Computed values

At the HSEsol level, Lu₁₂Y₁₁AgO₂₄(O₂)₁₂ (space group Cm) shows a formation energy from the elements of -2.99 eV atom⁻¹.
At the hybrid DFT (HSE06) level, InB₃O₆ (space group Ibam) shows a formation energy from the elements of -2.21 eV atom⁻¹.